PBEsol on HSE06 geometries predicts that the O_i–Zr_La complex in hexagonal La2O3 [P-3m1, #164] (charge +2, spin 1/2, about C1 symmetry, nucleus: La with 7 O at 2.34 to 2.74 Å, 4.76 Å from the atom with the most spin) (remark: the isotropic part lacks core polarization) has a ¹³⁹La isotropic hyperfine coupling constant of 8.84 MHz and a ¹³⁹La dipolar hyperfine term A_dip (A∥ = A_iso + 2A_dip) of 5.47 MHz.